Computed values

Calculations on Sc2InN3 (space group P-3m1) (P = 8 GPa) with LDA (VWN) yield a computed bandgap of 0.90 eV.
With PET-OMat-S+D3(BJ) (machine-learned potential), we obtain for AlO (aluminum monoxide) (space group Immm) a volume of 12.6 Å^3/atom.
With PBEsol, we obtain for Na3SH (space group Pm-3m) (remark: doubtful) a static εr of 14.9.
With MACE-MPA-0 (machine-learned potential), we obtain for GeS2 (germanium disulfide) (space group I-42d) (uniaxial [110] strain of +1.2%) an E(ε) − E(0) of 0.240 meV/atom and a σ (uniaxial, tension positive) of 0.251 GPa.
With HISS, we obtain for Zn2Si (space group Fm-3m) a B0 of 82 GPa.
Calculations on AgYS2 (space group I4_1/amd) with PBEsol yield an electron band mass of 0.25 m₀.
With HSE06, we obtain for AlHF2 (space group C2/c) a computed bandgap of 7.51 eV.
With PET-MAD-S 1.6 (machine-learned potential), we obtain for Mg2HfZrAu4 (space group P4/mmm) (remark: without LO-TO splitting) a highest-frequency Γ mode without LO–TO splitting of 241 cm⁻¹.
With HSE06+D3, we obtain for XeCl2 (xenon dichloride) (space group I4/mmm) a volume of 51.0 Å^3/atom.
Calculations on La4RuCu (space group Cmmm) with PBEsol yield a softest optical mode frequency at q = 0 (negative if unstable) of -28.33 cm⁻¹.
Calculations on Ti2LiSb3 (space group P-4m2) with r2SCAN yield a volumetric mass density of 6.360 g/cm^3, a mean nearest-neighbour (NN) spacing of 2.807 angstrom, an a-axis length of 3.867 angstrom, a cell parameter along the c axis of 8.170 angstrom and a ⟨dNN⟩ (Li site, 8-fold coordination) of 2.837 angstrom.
Calculations on GaGeAs (space group R-3m) with MACE-MPA-0 (machine-learned potential) yield a single-crystal elastic constant C44 of 21.58 GPa, a polycrystalline Poisson's ratio ν (Hill average) of 0.303, an empirically predicted hardness HV of 4.158 GPa, a longitudinal sound speed in the polycrystalline material of 4.403 km s⁻¹, a transverse acoustic velocity vT in polycrystalline form of 2.340 km s⁻¹ and an elastic Debye temperature θD of 270.2 K.
Calculations on SrIrZnCd (space group Cm) with BEEF-vdW yield a volume of 25.4 Å^3/atom.
Calculations on Cs2NaTlF6 (space group Fm-3m) with GAM yield a softest optical mode frequency at q = 0 (negative if unstable) of 59.15 cm⁻¹, an average high-frequency dielectric constant of 2.358, an isotropically averaged refractive index n(λ → ∞) of 1.536 and a double refraction (ne − no) of 0.000.
With LDA, we obtain for InAsO2 (space group R-3m) a ΔEf of -1.24 eV/atom.
Calculations on Mg6AgGa (space group I4/mmm) with optB86b-vdW yield a volume of 20.5 Å^3/atom.
With LDA, we obtain for Ag2BaSrSb2 (space group P-4m2) a ΔEf of -0.48 eV/atom.
Calculations on Al4As3Bi (space group P-43m) with MACE-MPA-0 (machine-learned potential) (remark: without LO-TO splitting) yield a highest-frequency Γ mode without LO–TO splitting of 331 cm⁻¹.
With PET-OMat-S (machine-learned potential), we obtain for CsPbBr2Cl (space group Cmc2_1) a B0 of 15 GPa.
With PBEsol, we obtain for KNaBaSn (space group F-43m) a ΔEf of -0.32 eV/atom.
With r2SCAN, we obtain for TaRhCoZn (space group I-4m2) (P = 20 GPa) a ΔV/V of -7.090 %.
Calculations on VMo (space group Pm-3m) (1 + 1 superlattice) with revTPSS yield a ΔEf of -0.13 eV/atom.
With LDA, we obtain for PtBiS (space group P213) a mean density of states in a window of roughly ±0.4 eV centred on EF of 0.435 states/eV per atom.
With r2SCAN, we obtain for La3In2Ga (space group P-3m1) (+1.5% strain along [11-20], no Poisson relaxation) a mean density of states in a window of roughly ±0.2 eV centred on EF of 0.500 states/eV per atom, an E(ε) − E(0) of 1.947 meV/atom and a σ (uniaxial, tension positive) of 1.331 GPa.
With rVV10, we obtain for In2Bi2Se5 (space group P-3m1) a volume of 28.4 Å^3/atom.
With HSE06, we obtain for MgTiPdIn (space group F-43m) a single-crystal elastic constant C44 of 56.89 GPa and a polycrystalline Poisson's ratio ν (Hill average) of 0.368.
With PBEsol, we obtain for normal spinel magnesium orthostannate a ΔEf of -2.35 eV/atom.
Calculations on CaCo2SiGe (space group Fmm2) with r2SCAN yield an a-axis length of 5.511 angstrom, a lattice constant b of 5.512 angstrom, a cell parameter along the c axis of 10.09 angstrom, a volumetric mass density of 5.603 g/cm^3, a mean nearest-neighbour (NN) spacing of 2.417 angstrom and an average distance from Ge to its 4 nearest neighbors of 2.322 angstrom.
With r²SCAN+D3(BJ), we obtain for In3GaSe3S (space group R3m) (+3% shear deformation between [1-100] and [0001]) an E(ε) − E(0) of 0.617 meV/atom and a shear stress τ of 0.223 GPa.
With PBEsol, we obtain for CsHSe3 (space group P2_1) a ΔEf of -0.41 eV/atom.
Calculations on PtV2S4Se2 (space group C2/m) (keeping the PtNb2S4Se2 lattice) with r²SCAN+D3(BJ) yield a mean nearest-neighbour (NN) spacing of 2.391 angstrom and a ⟨dNN⟩ (V site, 7-fold coordination) of 2.463 angstrom.
Calculations on BaSr2Ca3 (space group P4/mmm) with r2SCAN yield an a-axis length of 4.773 angstrom, a cell parameter along the c axis of 13.48 angstrom, a volumetric mass density of 2.340 g/cm^3, a mean nearest-neighbour (NN) spacing of 4.032 angstrom and an average distance from Sr to its 14 nearest neighbors of 4.295 angstrom.